Calculated properties

1. a-InGaZnO₄ at a low density of 4.75 g/cm³, O atom (neighbours Ga at 1.84 Å (which has 4 O), In at 2.12 Å (5 O), In at 2.12 Å (5 O)), quenched, defect-free, sample ID 5, 1 eV broadening applied, energy calibrant: measured ZnO peak: r2SCAN with half a core hole (remark: not checked against measurements; a learned potential made the glass) peak cross-section of the O K-edge absorption (the only peak) 1.97 Mb
2. amorphous In-Ga mixed oxide with a molar In-to-Ga ratio of 2:1, O atom (neighbours In at 2.08 Å (which has 5 O), In at 2.13 Å (6 O), In at 2.27 Å (6 O), In at 2.47 Å (7 O)), quenched, defect-free, sample ID 8, 1 eV broadening applied, energy calibrant: measured ZnO peak: LAK with a full core hole on r2SCAN geometries (remark: not checked against measurements; a learned potential made the glass) peak cross-section of the O K-edge absorption (1st of 4 peaks) 1.06 Mb, peak cross-section of the O K-edge absorption (2nd of 4 peaks) 0.69 Mb, peak cross-section of the O K-edge absorption (3rd of 4 peaks) 0.34 Mb, peak cross-section of the O K-edge absorption (4th of 4 peaks) 0.37 Mb
3. amorphous In-Ga mixed oxide with a molar In-to-Ga ratio of 1:2, O atom (neighbours Ga at 1.83 Å (which has 4 O), Ga at 1.85 Å (4 O), In at 2.09 Å (6 O); 3.5 Å from the defect) at an O vacancy (charge +2; the missing O was bonded to 1 In and 2 Ga; nearest metals In at 2.4 Å, Ga at 2.5 Å, Ga at 2.6 Å, Ga at 2.8 Å and Ga at 3.2 Å), broadening of 1 eV, energy axis shifted so the ZnO peak matches experiment: r2SCAN with a full core hole (remark: not checked against measurements; a learned potential made the glass; includes a lasting rearrangement of the glass) peak cross-section of the O K-edge absorption (1st of 3 peaks) 0.97 Mb, peak cross-section of the O K-edge absorption (2nd of 3 peaks) 1.14 Mb, peak cross-section of the O K-edge absorption (3rd of 3 peaks) 0.39 Mb
4. amorphous Ga-Zn oxide (Ga:Zn = 1:5), O atom (neighbours Ga at 1.89 Å (which has 4 O), Zn at 2.00 Å (4 O), Zn at 2.03 Å (4 O), Zn at 2.11 Å (5 O)), defect-free, quenched sample 3, 1 eV broadening, energy scale calibrated to ZnO's measured peak: LAK with a full core hole on r2SCAN geometries (remark: not checked against measurements; a learned potential made the glass) peak cross-section of the O K-edge absorption (1st of 2 peaks) 1.37 Mb, peak cross-section of the O K-edge absorption (2nd of 2 peaks) 0.52 Mb
5. amorphous In-Ga-Zn oxide (In:Ga:Zn = 3:2:1), O atom (neighbours Ga at 1.83 Å (which has 4 O), In at 2.05 Å (5 O), In at 2.14 Å (6 O)), defect-free, quenched sample 1, 1 eV broadening, energy scale calibrated to ZnO's measured peak: r2SCAN with half a core hole (remark: not checked against measurements; a learned potential made the glass) peak cross-section of the O K-edge absorption (1st of 2 peaks) 1.36 Mb, peak cross-section of the O K-edge absorption (2nd of 2 peaks) 0.57 Mb
6. amorphous In-Ga-Zn oxide (In:Ga:Zn = 2:1:1), O atom (neighbours Ga at 1.86 Å (which has 5 O), Ga at 1.88 Å (5 O), Zn at 2.10 Å (4 O), In at 2.14 Å (6 O)), defect-free, quenched sample 8, 1 eV broadening, energy scale calibrated to ZnO's measured peak: LAK with a full core hole on r2SCAN geometries (remark: not checked against measurements; a learned potential made the glass) peak cross-section of the O K-edge absorption (1st of 2 peaks) 0.81 Mb, peak cross-section of the O K-edge absorption (2nd of 2 peaks) 1.22 Mb
7. amorphous Ga-Zn mixed oxide with a molar Ga-to-Zn ratio of 1:2, O atom (neighbours Zn at 1.85 Å (which has 4 O), Zn at 1.88 Å (4 O), Zn at 1.89 Å (4 O)), quenched, defect-free, sample ID 7, 1 eV broadening applied, energy calibrant: measured ZnO peak: r2SCAN with a full core hole (remark: not checked against measurements; a learned potential made the glass) peak cross-section of the O K-edge absorption (1st of 3 peaks) 0.76 Mb, peak cross-section of the O K-edge absorption (2nd of 3 peaks) 0.87 Mb, peak cross-section of the O K-edge absorption (3rd of 3 peaks) 0.48 Mb
8. Ga₂O₃ in the amorphous state, O atom (neighbours Ga at 1.82 Å (which has 4 O), Ga at 1.84 Å (5 O), Ga at 2.34 Å (4 O); 2.8 Å from the defect) at an O vacancy (charge 0; the missing O was bonded to 3 Ga; nearest metals Ga at 1.7 Å, Ga at 1.7 Å, Ga at 2.1 Å, Ga at 3.1 Å and Ga at 3.2 Å), broadening of 1 eV, energy axis shifted so the ZnO peak matches experiment: LAK with a full core hole on r2SCAN geometries (remark: not checked against measurements; a learned potential made the glass) peak cross-section of the O K-edge absorption (1st of 3 peaks) 1.15 Mb, peak cross-section of the O K-edge absorption (2nd of 3 peaks) 0.93 Mb, peak cross-section of the O K-edge absorption (3rd of 3 peaks) 0.61 Mb
9. amorphous In-Zn mixed oxide with a molar In-to-Zn ratio of 1:3, O atom (neighbours Zn at 1.93 Å (which has 4 O), Zn at 1.97 Å (4 O), In at 2.15 Å (5 O), In at 2.24 Å (6 O)), quenched, defect-free, sample ID 6, 1 eV broadening applied, energy calibrant: measured ZnO peak: r2SCAN with half a core hole (remark: not checked against measurements; a learned potential made the glass) peak cross-section of the O K-edge absorption (1st of 3 peaks) 1.24 Mb, peak cross-section of the O K-edge absorption (2nd of 3 peaks) 1.17 Mb, peak cross-section of the O K-edge absorption (3rd of 3 peaks) 0.38 Mb
10. non-crystalline In–Ga–Zn oxide with [In]:[Ga]:[Zn] = 1:4:1, O atom (of a hydroxyl; neighbours Ga at 1.87 Å (which has 4 O), Ga at 2.15 Å (5 O), In at 2.34 Å (6 O); H at 0.995 Å; 1.0 Å from the defect) at interstitial H (charge +1; as a hydroxyl; nearest metals Ga at 2.2 Å, Zn at 2.4 Å, Ga at 2.7 Å, In at 2.8 Å and In at 2.9 Å), broadening of 1 eV, energy axis shifted so the ZnO peak matches experiment: LAK with a full core hole on r2SCAN geometries (remark: not checked against measurements; a learned potential made the glass) peak cross-section of the O K-edge absorption (1st of 3 peaks) 1.22 Mb, peak cross-section of the O K-edge absorption (2nd of 3 peaks) 0.87 Mb, peak cross-section of the O K-edge absorption (3rd of 3 peaks) 0.50 Mb